compound & symmetry & theory & result \\
\hline
MgAgZn & P-6m2 & r²SCAN & average Bader charge of Mg 1.56 e; average Bader charge of Ag -1.08 e; average Bader charge of Zn -0.48 e \\
Na2TlUCl6 & No. 146 & HSE & calculated E_g (direct) 3.18 eV \\